[r2SCAN] Sr4Pt2Cd6Al7Ga (space group I-42m): energy of mixing ΔE_mix (reference states: Sr2PtCd3Ga4 and Sr2PtCd3Al4, both in space group P-4m2) = -0.734 meV/atom